DFT results

Ta2MoMn (Fm-3m)
functional: MACE-MPA-0 (machine-learned potential)
remark: without LO-TO splitting
highest-frequency Γ mode without LO–TO splitting: 228 cm^-1